When Ir8Ag (space group I4/mmm) is calculated with DFT-HSE06, the D(E) averaged from about 0.2 eV below to about 0.2 eV above E_F is 0.675 states/eV per atom.
When HfSnPtS6 (space group P-31c) is calculated with revPBE0 (remark: doubtful: it includes the strain energy of another functional's geometry), the energy relative to the P312 ordering is -1.274 meV/atom.
When an atomically thin sheet of PbI2 (+1% in-plane biaxial strain) is calculated with DFT-r2SCAN, the m_h* (harmonic average over directions) is 1.361 m0, the E(ε) − E(0) is 0.695 meV/atom and the avg. in-plane σ_2D (tension > 0) is 0.192 N/m.
We ran WC on CdGeAs2 (space group Ama2) and found that its D(E) averaged from about 0.4 eV below to about 0.4 eV above E_F is 0.207 states/eV per atom.
We ran PET-MAD-S 1.6 (machine-learned potential) on NaIn3 (space group Pm-3m) and found that its E_f is -0.17 eV per atom.
We ran DFT-PBEsol on ZnGaF5 (space group Immm) (+3% uniaxial strain along [100]) (remark: doubtful: two programs disagree under PBEsol) and found that its E(ε) − E(0) is 7.396 meV/atom.
When TiMoIrSi3 (space group Amm2) is calculated with DFT-PBEsol, the D(E) averaged from about 0.2 eV below to about 0.2 eV above E_F is 0.596 states/eV per atom.
When Cd4Mg2SeTe5 (space group Cm) (in the unit cell of Hg4Mg2SeTe5) is calculated with N12, the calculated band-gap energy is 1.00 eV.
We ran vdW-DF on Ga2Sb4N3P3 (space group P3m1) and found that its D(E) averaged from about 0.4 eV below to about 0.4 eV above E_F is 0.398 states/eV per atom.
When Rb5RhTeO2 (space group P4/mmm) is calculated with BEEF-vdW, the elastic modulus C44 is 7.48 GPa, the largest on-site spin moment is 1.332 μ_B, the ν_H is 0.281, the longitudinal wave velocity of the polycrystalline aggregate is 2.916 km s⁻¹, the S-wave velocity of the polycrystalline material is 1.609 km s⁻¹ and the Debye temperature from elastic constants is 161.3 K.
We ran PET-OMat-S (machine-learned potential) on ZrVCu2Sn4 (space group P4mm) and found that its elastic modulus C44 is 26.39 GPa, its ν_H is 0.329, its longitudinal wave velocity of the polycrystalline aggregate is 4.044 km s⁻¹, its S-wave velocity of the polycrystalline material is 2.043 km s⁻¹ and its Debye temperature from elastic constants is 254.2 K.
We ran MACE-MPA-0 (machine-learned potential) on BaZn2Al (space group Cmcm) and found that its E_f is -0.17 eV per atom.